[rev-vdW-DF2] MoCp adsorbed on Mo(321) (remark: this method missed its lab check): reaction energy of formation from solid molybdenum, gaseous CH4 and gaseous H2 = 3.78 eV
[HSE] wurtzite AlN in P63mc, Zn on Al's site, charge -1: d(Zn–N) for the 3 closest N atoms = 2.01 Å, Zn–N stretching force constant for the 3 nearest N neighbors = 5.8 eV/Å², Zn–N distance (4th nearest N atom) = 2.03 Å, spring constant along the line from zinc to the 4th closest nitrogen atom = 4.8 eV/Å²
[r²SCAN] LiAl in Fd-3m, Al_i, Al-Li dumbbell on the Li site, approximately along ⟨1-10⟩: relaxation volume V_rel calculated with a supercell of 108 lattice sites = 31.6 Å³
[CCSD(T)//ωB97X-D3(BJ)] formation of NbF4 and SiH3F from NbF5 and SiH3 via gas-phase abstraction (remark: the same calculation in ωB97M-V missed its lab check on activation energies; its basis overbinds saddles with such heavy atoms, so the barrier is probably too low): ΔH‡(298 K) relative to separated reactants on the doublet surface = 4.6 kJ mol⁻¹
[r²SCAN] amorphous GaZnO_x (Ga/Zn = 1/1), Zn atom (with a share of the trapped electrons; neighbours O at 1.96, 2.01 and 2.21 Å; nearest metal Ga at 2.38 Å; 1.82 Å from the defect) at an O vacancy holding one H (charge -1; as H on metal; the missing O was bonded to 2 Ga and 2 Zn; nearest metals Ga at 1.3 Å, Zn at 1.8 Å, Zn at 2.1 Å, Zn at 3.2 Å and Zn at 3.4 Å) (remark: not checked against measurements; a learned potential made the glass; metals trap two of the electrons, and in HSE06 such forms are almost never as stable as charge +1; without the cell's charged background, about 0.2 eV higher per unit of positive charge; with the core hole its sign may differ): Zn 1s BE shift (initial state only) vs. mean Zn BE of the defect-free film = 0.19 eV, Zn 1s BE shift (initial state only, same atom, defective minus pristine) = 0.72 eV
[HSE] diamond cubic Si in Fd-3m, Al on Si's site next to Pt on Si's site, charge 0, spin 1/2, about C1 symmetry, nucleus: Pt with 3 Si at 2.34 to 2.35 Å and 1 Al at 2.44 Å, part of the defect, 2.35 Å from the atom with the most spin (remark: transition-metal guests' couplings missed their lab check; much of the isotropic part may be the PAW potential's error; the orbital term is left out, and may be large): average of the three principal values of the ¹⁹⁵Pt hyperfine tensor = -332 MHz
[rev-vdW-DF2] atomic O adsorbed on Ru/Si-terminated CsCl-type RuSi(110) (remark: this method missed its lab check): formation energy ΔEf with respect to gaseous H2O and H2 = -0.23 eV
[RPBE-D3//r²SCAN+rVV10] HNMe2 adsorbed on β-Si3N4(0001) with 6.0 NH2 and 6.0 NH per nm², adsorbed as the whole molecule, 0.67 per square nanometre (remark: not checked against measurements): ΔE_ads (negative means binding) = -0.43 eV
[r²SCAN] In-Ga-Zn oxide (amorphous, 2:2:1 metal atomic ratio), Ga atom (bonded to 4 O; 2.69 Å from the defect) at interstitial H (charge -1; as H on metal; nearest metals In at 1.8 Å, Ga at 2.7 Å, In at 2.9 Å, Ga at 3.3 Å and Ga at 3.7 Å) (remark: not checked against measurements; a learned potential made the glass; usually not the lowest form at this charge; includes a lasting rearrangement of the glass; without the cell's charged background, about 0.2 eV higher per unit of positive charge; with the core hole its sign may differ): Ga 1s BE shift (initial state only) vs. mean Ga BE of the defect-free film = 0.23 eV, Ga 1s BE shift (initial state only, same atom, defective minus pristine) = 0.00 eV
[HSE06 ΔSCF on r²SCAN geometries] In-Ga-Zn oxide (amorphous, 5:1:3 metal atomic ratio), O atom (neighbours In at 2.12 Å (which has 6 O), In at 2.14 Å (6 O), In at 2.20 Å (5 O), In at 2.25 Å (6 O); 2.53 Å from the defect) at interstitial H (charge -1; as H on metal; nearest metals In at 1.9 Å, In at 1.9 Å, In at 2.5 Å, In at 2.8 Å and Zn at 3.3 Å) (remark: not checked against measurements; a learned potential made the glass; usually not the lowest form at this charge; without the cell's charged background, about 0.2 eV higher per unit of positive charge): ΔEB(O 1s) with respect to the pristine-film O average = -0.73 eV
[one-shot HSE06 on r²SCAN+rVV10 orbitals and geometries] slab model of the monoclinic ZrO2 (-111) surface (P21/c, free-standing, 8 cation layers), surface loading of 4 H2O for every 44 Å² of each face (remark: this method missed its lab check; some molecules are loosely bound and turn easily; sensitive to the arrangement of H; the k-mesh can miss a band edge): bulk-based ionization potential (IP) of the surface with higher E_vac = 6.36 eV, bulk-based ionization potential (IP) of the surface with lower E_vac = 6.31 eV
[r²SCAN + Boltzmann transport] flat, uncovered fcc-Cu(311) surface without adsorbates, primitive surface mesh (remark: this method missed its lab check): surface diffuseness 1 − p (0 = fully specular) = 0.472, resistivity increase due to surface scattering times film thickness, per surface, for thick films, averaged over the direction of current flow = 5.73 μΩ cm nm, Δρ·d per surface, thick-film limit, I ∥ [01-1] = 4.77 μΩ cm nm, Δρ·d per surface, thick-film limit, I ∥ [2-3-3] = 6.69 μΩ cm nm, degree of diffuse electron scattering 1 - p without relaxation (0 when purely specular) = 0.495, dρ/d(1/t) per surface in the thick-film limit for specularity parameter p = 0 = 12.14 μΩ cm nm
[r²SCAN+rVV10] Pca2₁ Hf0.5Zr0.5O2 with 6.25% Si on the cation sites, Hf15Zr15Si2O64 SQS supercell, one configuration, matched to the polar phase's (111) plane at -2% biaxial strain, own lowest-energy orientation: cell volume normalised by the number of cation sites = 32.76 Å³, σin-plane, mean (+ tensile, − compressive) = -6.6 GPa
[ωB97X-D3(BJ)] ligand-exchange pathway from AlF3 + AlH(CH3)2 to AlHF2 + Al(CH3)2F in the gas phase: length of the reacting Al–F bond in the first reactant = 1.64 Å, Mayer bond order of the reacting Al-F bond in the first reactant = 1.15, Hirshfeld charge of Al in the first reactant = 0.86 e, length of the aluminum–hydrogen bond that reacts in the second reactant = 1.59 Å, Mayer bond index for the Al-H bond that reacts in the second reactant = 0.94, Hirshfeld charge on Al in the second reactant = 0.55 e
[RPBE//rev-vdW-DF2] N2H4(ads) → NH2NH(ads) + H(ads) on Ru(0001) at a NH precoverage of 9.8 nm⁻², supercell area of 1.02 nm² (remark: not checked against measurements; the layer rearranges into a higher form than its reference, and a lower one may exist): energy change of the surface reaction, each species adsorbed on its own = 0.76 eV
[transition-state theory on rev-vdW-DF2//r²SCAN+rVV10] amorphous WO3 slab with a surface OH density of 4.1 per nm², modeling the native oxide on tungsten, reaction O-H* + Ru(EtCp)2 → O-Ru(EtCp)* + EtCpH (Ru(EtCp)2 = bis(ethylcyclopentadienyl)ruthenium) at a full inhibitor layer of bis(dimethylamino)dimethylsilane (bound by SiMe2(NMe2)2 + 2 H* → SiC4H13N* + C2H7N; 2.0 per nm²), less one molecule per cell,, 1.46 nm² slab cell, gas phase at 10 Pa (remark: not checked against measurements; from a constrained structure, not a true saddle; one patch of a glass that a learned potential made; with estimated vibrations): log10 of net reaction events per site per second at 150 °C, disregarding competing reactions = -13.7, log10 of net reaction events per site per second at 250 °C, disregarding competing reactions = -11.3, log10 of net reaction events per site per second at 350 °C, disregarding competing reactions = -9.7